First-principles data

a single substitutional Mg impurity in the surface plane of Ir(111) was studied in RPBE on rescaled rev-vdW-DF2 geometries (remark: the same calculation in rev-vdW-DF2 missed its lab check on pure metals), where its substitutional energy of Mg at the Ir site (μ_Mg and μ_Ir from the pure solids) equals -1.30 eV and its solute segregation energy (zero at the corresponding site 4.4 Å deep, negative where this site is more stable) equals -0.82 eV.

Cu in place of one Sc atom 2.6 Å below the Al/Sc-terminated Al3Sc(111) surface was studied in BEEF-vdW on rescaled rev-vdW-DF2 geometries (remark: the same calculation in rev-vdW-DF2 missed its lab check on pure metals), where its substitutional energy of Cu at the Sc site (μ_Cu and μ_Sc from the pure solids) equals 1.99 eV and its solute segregation energy (zero at the corresponding site 4.9 Å deep, negative where this site is more stable) equals -0.49 eV.

Within RPBE on rescaled rev-vdW-DF2 geometries, stepped Ru(10-15) with one Ru atom at a depth of 2.3 Å replaced by Pt (remark: the same calculation in rev-vdW-DF2 missed its lab check on pure metals) is found to have a substitutional energy of Pt at the Ru site (μ_Pt and μ_Ru from the pure solids) of 0.20 eV and a solute segregation energy (zero at the corresponding site 3.9 Å deep, negative where this site is more stable) of 0.21 eV.

Within r2SCAN+rVV10 on rescaled rev-vdW-DF2 geometries, substitutional Cl at a top-layer Al site of the Al-terminated γ-TiAl(110) surface (chlorine sits off-site in the relaxed structure, indices in the four-atom cell basis) (remark: the same calculation in rev-vdW-DF2 missed its lab check on pure metals; the slab may have a lower magnetic state) is found to have a formation energy of substitutional Cl on the Al site relative to HCl(g) − 1/2 H2(g) and Al(s) of -0.35 eV and a solute segregation energy (zero at the corresponding site 5.5 Å deep, negative where this site is more stable) of -3.02 eV.

Within BEEF-vdW on rescaled rev-vdW-DF2 geometries, B in place of one Si atom in the top plane of the Si-terminated C49-TiSi2(021) surface (axes a < c < b) (remark: the same calculation in rev-vdW-DF2 missed its lab check on pure metals; the real surface would probably be partly covered by its own adatoms) is found to have a substitution energy E_sub with BH3 gas minus 3/2 H2 as the B reservoir and solid Si as the Si reservoir of 0.14 eV and a solute segregation energy (zero at the corresponding site 5.4 Å deep, negative where this site is more stable) of 0.52 eV.

Within RPBE on rescaled rev-vdW-DF2 geometries, As in place of one Si atom in the top plane of the Si-terminated Mo3Si(110) surface (remark: the same calculation in rev-vdW-DF2 missed its lab check on pure metals) is found to have a substitution energy E_sub with AsH3 gas minus 3/2 H2 as the As reservoir and solid Si as the Si reservoir of -1.02 eV and a solute segregation energy (zero at the corresponding site 3.2 Å deep, negative where this site is more stable) of -1.82 eV.

Within BEEF-vdW on rescaled rev-vdW-DF2 geometries, the Si-terminated IrSi(011) slab with Hf substituted at one Si site 4.5 Å below the surface (c > a > b cell setting) (remark: the same calculation in rev-vdW-DF2 missed its lab check on pure metals; a whole plane shifted sideways, so it may depend on the slab's size) is found to have a substitutional energy of Hf at the Si site (μ_Hf and μ_Si from the pure solids) of 0.47 eV.

substitutional Ge at the Co site 3.0 Å below the Co/Si-terminated CoSi(100) surface was studied in BEEF-vdW on rescaled rev-vdW-DF2 geometries (remark: the same calculation in rev-vdW-DF2 missed its lab check on pure metals; the clean slab may be magnetic; metastable, as a structure with a displaced host atom lies over 1 eV lower), where its energy to replace one cobalt atom with germanium, using solid germanium and ferromagnetic solid cobalt as reservoirs equals 2.98 eV.

As in place of one Al atom in the top plane of the Al-terminated RuAl(100) surface was studied in RPBE on rescaled rev-vdW-DF2 geometries (remark: the same calculation in rev-vdW-DF2 missed its lab check on pure metals), where its substitution energy E_sub with AsH3 gas minus 3/2 H2 as the As reservoir and solid Al as the Al reservoir equals -0.27 eV and its solute segregation energy (zero at the corresponding site 5.8 Å deep, negative where this site is more stable) equals -0.58 eV.

Within RPBE on r2SCAN geometries, Ge substituting for Ta in amorphous Ta4N5 (average over sites) (remark: not checked against measurements; a learned potential made the glass) is found to have a substitutional defect formation energy (bulk Ge and bulk Ta reservoirs) of 2.53 eV.

Within rev-vdW-DF2, one substitutional gallium atom on the molybdenum sublattice 2.4 Å below the hexagonal MoSi2(10-11) surface terminated by silicon (remark: this method missed its lab check on pure metals; metastable, as a structure with a displaced host atom lies lower) is found to have a substitution energy E_sub with GaH3 gas minus 3/2 H2 as the Ga reservoir and solid Mo as the Mo reservoir of 1.56 eV and a solute segregation energy (zero at the corresponding site 4.6 Å deep, negative where this site is more stable) of -0.79 eV.

Within rev-vdW-DF2, S substituting for one Ta atom at a depth of 0.8 Å in Si-terminated TaSi2(10-12) (S does not stay on-site when relaxed) (remark: this method missed its lab check on pure metals; metastable, as the impurity lies lower away from the site) is found to have an energy to replace one tantalum atom with sulfur, using gaseous H2S minus H2 as the source and solid tantalum as the sink of 1.11 eV and a solute segregation energy (zero at the corresponding site 4.2 Å deep, negative where this site is more stable) of -2.66 eV.